First-principles data

Within PBE+D3(BJ), a neutral H interstitial defect in ordered Ge1.5Si1.5N4 [R3, no. 146] (28-atom cell, from the pure elements) (remark: doubtful: it includes the strain energy of another functional's geometry) is found to have an E_form of 2.20 eV.
Within PBE, a neutral Ge vacancy in zinc-blende SiGe [F-43m] (32-atom cell, Ge-rich) (remark: doubtful: it includes the strain energy of another functional's geometry) is found to have an E_form of 3.45 eV.
The neutral N vacancy (next to 4 Nb and 2 Ti) in Ti2NbN3 [I4/mmm, no. 139] (30-atom cell, from the pure elements) was studied in PET-MAD-S 1.6 (machine-learned potential), where its E_form equals 1.20 eV.
Within PET-MAD-S 1.6 (machine-learned potential), a neutral Ir vacancy in IrSb3 [Im-3] (32-atom cell, Sb-rich) is found to have an E_form of 1.97 eV.
The neutral S vacancy (site 3 of 4) in ordered In0.25Ga0.75S [P3m1, no. 156] (32-atom cell, from the pure elements) was studied in PBE+D3(BJ), where its E_form equals 3.25 eV.
Within r²SCAN, a neutral H interstitial defect in Nb2CAs MAX phase (32-atom cell, from the pure elements) is found to have an E_form of 1.44 eV.
Neutral Se on the Pt site (site 1 of 3) in ordered PtSe1.5Te0.5 [P-3m1, no. 164] (36-atom cell, from the pure elements) was studied in PBE+D3(BJ), where its E_form equals 1.47 eV.
A neutral W-on-Si antisite (3-fold site) in WRuSi [P31m] (27-atom cell, from the pure elements) was studied in r²SCAN, where its E_form equals 2.21 eV.
Within MACE-MPA-0 (machine-learned potential), neutral P on the Sb site (next to 4 Al) in ordered Al0.75In0.25P0.5Sb0.5 [P1, no. 1] (32-atom cell, from the pure elements) is found to have an E_form of -0.61 eV.
A neutral native O interstitial in CuIn2O4 [Fd-3m, no. 227] (28-atom cell, from the pure elements) was studied in r²SCAN (remark: doubtful: it includes the strain energy of another functional's geometry), where its E_form equals 0.75 eV.
Within MACE-MPA-0+D3(BJ) (machine-learned potential), neutral Zr on the Hf site (site 2 of 2) in ordered Hf0.75Zr0.25O2 [I-42m, no. 121] (24-atom cell, from the pure elements) is found to have an E_form of 0.63 eV.
Within PET-MAD-S 1.6 (machine-learned potential), the neutral Si vacancy in ordered Si0.5Ge0.25Sn0.25 [P-4m2, no. 115] (32-atom cell, from the pure elements) is found to have an E_form of 1.86 eV.
The neutral S vacancy (site 3 of 3) in TiSnS3Se [P3m1, no. 156] (24-atom cell, from the pure elements) was studied in PBE+D3(BJ), where its E_form equals 2.50 eV.
Within PBEsol, the neutral Sn vacancy (site 1 of 3) in ordered Sn0.375Ge0.625 [P3m1, no. 156] (32-atom cell, Sn-rich) (remark: doubtful: it includes the strain energy of another functional's geometry) is found to have an E_form of 2.40 eV.
A neutral Ti interstitial in Ti3PtSi4 [Pm] (32-atom cell, from the pure elements) was studied in PBEsol, where its E_form equals 1.13 eV.
The neutral Ta vacancy in ordered AlTa0.5Nb0.5O4 [Pnc2, no. 30] (48-atom cell, from the pure elements) was studied in r²SCAN, where its E_form equals 18.33 eV.
Within r²SCAN, the neutral O vacancy (site 8 of 8) in HfTi2VO8 [Pm, no. 6] (24-atom cell, from the pure elements) (remark: doubtful) is found to have an E_form of 6.26 eV.
Within PET-OMat-S (machine-learned potential), neutral Pb on the Cd site in Na2CdPb [F-43m, no. 216] (32-atom cell, from the pure elements) is found to have an E_form of -0.01 eV.
Within SevenNet-l3i5 (machine-learned potential), neutral Pd on the Co site in CoNi3Pd4 [R-3m, no. 166] (32-atom cell, from the pure elements) is found to have an E_form of -0.35 eV.
Neutral Mo on the Se site in NbMoS2Se2 [P-6m2, no. 187] (24-atom cell, from the pure elements) was studied in rev-vdW-DF2, where its E_form equals 3.68 eV.
Within LDA, a neutral O interstitial in ZrTi3O8 [Cm] (48-atom cell, from the pure elements) (remark: doubtful: it includes the strain energy of another functional's geometry) is found to have an E_form of 0.28 eV.
Within SevenNet-0 (machine-learned potential), a neutral O vacancy (site 2 of 4) in CdZn6O7 [C2/m] (42-atom cell, from the pure elements) is found to have an E_form of 3.84 eV.
Within PBE, a neutral Ga interstitial in zinc-blende GaP [F-43m] (32-atom cell, Ga-rich) (remark: doubtful: it includes the strain energy of another functional's geometry) is found to have an E_form of 4.21 eV.
Neutral Se on the Mg site in ordered Mg0.5Cd0.5Se [P3m1, no. 156] (36-atom cell, from the pure elements) was studied in PET-OMat-S+D3(BJ) (machine-learned potential), where its E_form equals 4.12 eV.
A neutral Cl-on-Sn antisite in vacancy-ordered double perovskite Rb2SnCl6 [Fm-3m] (36-atom cell, from the pure elements) was studied in PBEsol, where its E_form equals 7.20 eV.
A neutral As vacancy in InAlAsSb [Pmm2] (32-atom cell, from the pure elements) was studied in PBE (remark: doubtful), where its E_form equals 2.71 eV.
The neutral O vacancy in ordered Zn0.5Cd0.5CO3 [R-3, no. 148] (40-atom cell, from the pure elements) was studied in MACE-MPA-0+D3(BJ) (machine-learned potential), where its E_form equals 4.80 eV.
Within PET-OMat-S (machine-learned potential), the neutral Zn vacancy in ZnCd2SSe2 [Cm, no. 8] (30-atom cell, from the pure elements) is found to have an E_form of 3.43 eV.
Within PET-OMat-S (machine-learned potential), the neutral Te vacancy (next to 1 Cd and 3 Zn) in ordered Zn0.5Cd0.5Te [R3m, no. 160] (28-atom cell, from the pure elements) is found to have an E_form of 2.47 eV.
Within MACE-MPA-0 (machine-learned potential), neutral Mn on the Fe site in MnFeNi [P3m1, no. 156] (27-atom cell, from the pure elements) is found to have an E_form of -0.19 eV.
A neutral Ga-on-P antisite (next to 1 Al and 3 Ga) in InGaAlP3 [P3m1] (24-atom cell, from the pure elements) was studied in PBEsol (remark: doubtful), where its E_form equals 2.32 eV.
Within PET-OMat-S (machine-learned potential), neutral Si on the Fe site in Heusler FeCo2Si (32-atom cell, from the pure elements) is found to have an E_form of -0.46 eV.